DFT results

PBE run on cubic RuSi₂ (Fm3̄m), at the lattice parameters of NiSi₂ finished: lowest zone-center optical phonon frequency (negative if imaginary) = 339.2 1/cm
PET-OMAD-S+D3(BJ) (machine-learned potential) run on monoclinic HfSi₅N₈ (Pm) finished: lowest zone-center optical phonon frequency (negative if imaginary) = 48.87 1/cm
PBE run on TeMoSe6 (Pmm2) finished: lowest zone-center optical phonon frequency (negative if imaginary) = -109.0 1/cm
GFN1-xTB (tight binding) run on titanium mononitride (TiN), biaxially strained by +2% in the (001) plane finished: lowest zone-center optical phonon frequency (negative if imaginary) = 237.1 1/cm
MACE-MPA-0 (machine-learned potential) run on SnZr2NbO8 (P-4m2) finished: lowest zone-center optical phonon frequency (negative if imaginary) = -65.59 1/cm
PBE run on tetragonal copper dialuminide (CuAl₂) (I4/mmm) finished: lowest zone-center optical phonon frequency (negative if imaginary) = 161.2 1/cm
SevenNet-0 (machine-learned potential) run on orthorhombic TaNbO₄ (Cmmm) finished: lowest zone-center optical phonon frequency (negative if imaginary) = 65.52 1/cm
PET-OMat-S (machine-learned potential) run on orthorhombic K₂PtSeS (Pmmm) finished: lowest zone-center optical phonon frequency (negative if imaginary) = 31.75 1/cm
PBEsol run on GeSe, sheet, +2% biaxial strain in its plane finished: lowest zone-center optical phonon frequency (negative if imaginary) = 70.66 1/cm
PET-OMat-S (machine-learned potential) run on rhombohedral Al₅As₂Sb₃ (R3m) finished: lowest zone-center optical phonon frequency (negative if imaginary) = 39.25 1/cm
MACE-MPA-0 (machine-learned potential) run on trigonal SnGeSi₂Se₈ (P3) finished: lowest zone-center optical phonon frequency (negative if imaginary) = -87.45 1/cm
MACE-MPA-0 (machine-learned potential) run on orthorhombic Cd₂ZnO₃ (Immm) finished: lowest zone-center optical phonon frequency (negative if imaginary) = -87.73 1/cm
MACE-MPA-0 (machine-learned potential) run on tetragonal SrCaCu₂O₄ (P4/mmm) finished: lowest zone-center optical phonon frequency (negative if imaginary) = 92.88 1/cm
PET-OMat-S (machine-learned potential) run on rhombohedral zinc germanium nitride (ZnGeN₂) (R3̄m) finished: lowest zone-center optical phonon frequency (negative if imaginary) = 87.16 1/cm
MACE-MPA-0 (machine-learned potential) run on triclinic Na₇AgB₄O₁₀ (P1) finished: lowest zone-center optical phonon frequency (negative if imaginary) = 61.58 1/cm
r2SCAN run on CV2 (P-3m1), +2.25% biaxial strain in the (0001) plane, other dimensions held finished: lowest zone-center optical phonon frequency (negative if imaginary) = 201.1 1/cm
PBEsol run on hexagonal RbLi₄La (P6/mmm), -1% [0001] uniaxial strain (remark: doubtful) finished: lowest zone-center optical phonon frequency (negative if imaginary) = -41.30 1/cm
SevenNet-l3i5 (machine-learned potential) run on CsVBr3 (P63/mmc), +1.5% biaxial strain in the (10-10) plane (remark: not the ground state) finished: lowest zone-center optical phonon frequency (negative if imaginary) = 19.52 1/cm
SevenNet-l3i5 (machine-learned potential) run on tetragonal Mg₃Cu₂O₅ (I4/mmm) finished: lowest zone-center optical phonon frequency (negative if imaginary) = 82.94 1/cm
PET-OMat-S (machine-learned potential) run on ZrRu3C (Pm-3m), at 2 GPa finished: lowest zone-center optical phonon frequency (negative if imaginary) = 158.6 1/cm
SevenNet-0 (machine-learned potential) run on tetragonal TiRhCu₂Al₈ (P422) (remark: doubtful: it relaxed to a cell whose proportions differ from the given one's by over 8%) finished: lowest zone-center optical phonon frequency (negative if imaginary) = 50.34 1/cm
PET-OMat-S (machine-learned potential) run on monoclinic Cs₄PdNiSb₄ (C2/m) finished: lowest zone-center optical phonon frequency (negative if imaginary) = 24.33 1/cm
PET-OMat-S (machine-learned potential) run on IrCuAl2 (P4/mmm) finished: lowest zone-center optical phonon frequency (negative if imaginary) = 111.8 1/cm
MACE-MPA-0 (machine-learned potential) run on LiGa (Fd-3m), on the lattice of LiAl finished: lowest zone-center optical phonon frequency (negative if imaginary) = 142.0 1/cm